{"formula": "YAlO3", "sg": "I4/mcm", "xc": "PBEsol0", "calculated minimum vertical band gap [eV]": 5.988}
{"formula": "LiCuIn2Te4", "sg": "I-4, tetragonal", "xc": "GLLB-SC", "calculated minimum vertical band gap [eV]": 1.500}